DFT-r2SCAN gives the neutral platinum vacancy (site 2 of 3) in Co-Pt compound Co3Pt5 (#65) (32-atom simulation cell) a largest single-site spin moment (m_max) of 2.294 Bohr magnetons.
PET-OMat-S (machine-learned potential) predicts that Hg2MgBe2Se3Te2 (#8) has a K_0 of 45 GPa.
DFT-HSE06 predicts that a substitutional zinc impurity at the cobalt site (site 2 of 2) in cobalt silicide Co2Si (#62) (1-in-16 replacement) has a density of states N(E) averaged over approximately E_F ± 0.4 eV of 0.235 states/eV per atom, a spin polarisation of the electronic states near the Fermi level of 4.55 %, a net spin magnetic moment per cell of 14.32 Bohr magnetons and a largest single-site spin moment (m_max) of 1.639 Bohr magnetons.
r2SCAN+SOC gives the HfZr4CN4(010) surface (#44) (6.8 Å thick layer) (remark: doubtful) a density of states N(E) averaged over approximately E_F ± 0.2 eV of 0.222 states/eV per atom.
DFT-HSE06 gives a neutral palladium-on-magnesium antisite in Mg-Zr-Pd compound MgZrPd (#157) (27-atom cell, μ_i = μ_i(pure element)) (remark: doubtful: it includes the strain energy of another functional's geometry) a formation energy E_f of -1.05 eV.
r2SCAN+rVV10 predicts that a sheet of NbS2 (R-3m) (1 layer) has a density of states N(E) averaged over approximately E_F ± 0.2 eV of 0.619 states/eV per atom.
DFT (LDA) predicts that the (110) surface of scandium telluride Sc3Te4 (#12) (3.9 Å thick layer) (remark: doubtful) has a work function φ of 4.17 eV.
DFT-r2SCAN predicts that a substitutional yttrium impurity at the plutonium site in C15 PuIr2 (1-in-8 replacement) has a density of states N(E) averaged over approximately E_F ± 0.4 eV of 1.355 states/eV per atom, a spin polarisation of the electronic states near the Fermi level of 61.34 %, a net spin magnetic moment per cell of 33.54 Bohr magnetons and a largest single-site spin moment (m_max) of 4.995 Bohr magnetons.